Computed values

Bi3O2F5 (Pnma) by r2SCAN -> electric field gradient V<sub>zz</sub> at O 2.11 ×10²¹ V/m², asymmetry parameter η of the O EFG tensor 0.99, absolute value of eQV_zz/h at the oxygen nucleus 1.31 MHz, O NQR frequency ν<sub>NQR</sub> (highest line) 0.346 MHz
BaBiZnF7 (P21/c) by r2SCAN -> minimum zinc–fluorine bond distance d<sub>min</sub> 1.92 Å, minimum bismuth–fluorine bond distance d<sub>min</sub> 2.21 Å, minimum barium–fluorine bond distance d<sub>min</sub> 2.66 Å
Sr<sub>2</sub>YPt<sub>4</sub>Ge<sub>3</sub> (P-4m2) by r2SCAN -> 400–700 nm absorption cross section per volume of a sphere in water in the small-particle limit 20 μm²/μm³, 700–1350 nm absorption cross section per volume of a sphere in water in the small-particle limit 8.9 μm²/μm³
Mg<sub>6</sub>ZrO<sub>8</sub> (Fm-3m) by r2SCAN -> mean Bader basin volume V<sub>Bader</sub> of Mg 4.7 Å^3, mean Bader basin volume V<sub>Bader</sub> of Zr 9.2 Å^3, mean Bader basin volume V<sub>Bader</sub> of O 15.1 Å^3
K<sub>2</sub>PtICl<sub>3</sub> (Amm2) by r2SCAN+rVV10 -> ΔE<sub>f</sub> -1.46 eV atom⁻¹
CSO3ClF3 (P21/c) by r2SCAN+rVV10 shifted to the HSE06 gap -> n (λ = 589 nm, E at 28° to c) 1.52, b-axis refractive index at 589 nm 1.55, refractive index for 589 nm light polarised at an angle of 50° to the a-axis 1.62
Li2Ni(PO4)2 (Cm) by r2SCAN+U -> Ni atomic magnetic moment μ(Ni) 1.83 Bohr magnetons
Sc2Co3Si (R-3m) by r2SCAN+SOC -> spin magnetization 0.38 T
La<sub>3</sub>AuZn<sub>3</sub> (Imm2) by r2SCAN -> imaginary dielectric function ε<sub>2</sub> (interband only) at 3 eV 6.5, imaginary dielectric function ε<sub>2</sub> (interband only) at 5 eV 6.8
Y<sub>2</sub>TaNi<sub>9</sub> (P4/mmm) by r2SCAN -> unscreened free-carrier plasma energy ħω_p 3.07 eV, lowest bare plasma energy over all polarisations 2.96 eV, lowest plasmon frequency 14.83 eV, total solar absorptance of an opaque surface 42 %, light transmittance τ<sub>v</sub> of a 10 nm layer 12 %, spectral width of the indefinite-permittivity range 0.00 eV
HfPtSi<sub>2</sub> (Cmcm) by r2SCAN -> electronic density of states at the Fermi level N(E<sub>F</sub>) 0.15 per eV per atom
TiVB (Cmcm) by r2SCAN -> titanium 3d density of states at the Fermi energy per eV per titanium atom 0.88, vanadium 3d density of states at the Fermi energy per eV per vanadium atom 1.04, boron 2p density of states at the Fermi energy per eV per boron atom 0.12
Ca3Pd4Sb4 (Immm) by r2SCAN -> average QTAIM charge of Ca 1.40 e, average QTAIM charge of Pd -0.58 e, average QTAIM charge of Sb -0.47 e
CaPdCu4 (P-6m2) by r2SCAN -> spectral width of the indefinite-permittivity range 0.00 eV, avg. Im ε<sub>inter</sub> for λ from 800 to 2500 nm 31
Sc(HCO<sub>2</sub>)<sub>3</sub> (R-3c) by r2SCAN+rVV10 -> O 2p orbital occupancy per atom 4.7, occupied O 2p band center relative to the valence band maximum -2.90 eV
BiMgTi(PO4)3 (R3c) by r2SCAN -> electric field gradient V<sub>zz</sub> at Bi 2.01 ×10²¹ V/m², asymmetry parameter η of the Bi EFG tensor 0.00, absolute value of eQV_zz/h at the bismuth nucleus 20.5 MHz, Bi NQR frequency ν<sub>NQR</sub> (highest line) 3.41 MHz, electric field gradient V<sub>zz</sub> at Mg -1.04 ×10²¹ V/m², asymmetry parameter η of the Mg EFG tensor 0.00
Zr<sub>6</sub>NiAs<sub>2</sub> (P-62m) by r2SCAN -> 400–700 nm absorption cross section per volume of a sphere in water in the small-particle limit 15 μm²/μm³, 700–1350 nm absorption cross section per volume of a sphere in water in the small-particle limit 4.4 μm²/μm³
HfAu8Zn2 (C2/m) by r2SCAN -> lightness (L*) 84, a* 1, CIELAB b* 4, chroma (C*<sub>ab</sub>) 4
PbCd<sub>2</sub>Ni<sub>6</sub>Te<sub>3</sub>O<sub>18</sub> (P6<sub>3</sub>/m) by r2SCAN+U -> E(VB) − E(VB−1) in the spin channel of the valence-band maximum 0.00 eV
tetragonal CsN<sub>3</sub> by r2SCAN -> atomic volume 21.8 A^3/atom
Li<sub>3</sub>Fe<sub>2</sub>O<sub>6</sub> (C2/m) by r2SCAN+U -> Fe 3d orbital occupancy per atom 5.6, iron 3d band centre (filled states only, Fermi level at zero) -6.23 eV, O 2p orbital occupancy per atom 5.0, oxygen 2p band centre (filled states only, Fermi level at zero) -3.36 eV
Cu4Au4Ge (I4/mmm) by r2SCAN -> Ge 4p orbital occupancy per atom 3.0, germanium 4p band centre (filled states only, Fermi level at zero) -4.41 eV
BaAl2Si2O8 (P21/c) by r2SCAN -> compression modulus 73 GPa
Sr5P4 (Cmce) by r2SCAN+rVV10 -> c-axis electron effective mass 0.72 m_0, electron mass parallel to the b-axis 0.90 m_0, effective electron mass in the a direction 9.9 m_0